r2SCAN predicts that Nb2BeB2 in Cmcm has a solar absorption efficiency of a flat surface of 44 %, a plasmonic quality factor −ε_1/ε_2 at 450 nm of 0.00, a reflectivity at 450 nm of 48 % and a reflectance contrast between polarisations at 450 nm of 2 points.
r2SCAN gives CsNbSeBr4 in C2, no. 5 a net magnetization of 0.0 Bohr magnetons per atom.
r2SCAN predicts that Ba4TlSn3 in Pmm2, no. 25 has a volume per atom of 41 Å^3/atom.
r2SCAN, from the optical spectrum gives HgCd2 in I4/mmm (wavelength: 886, thickness: 10) an intraband plasma frequency of 8.01 eV.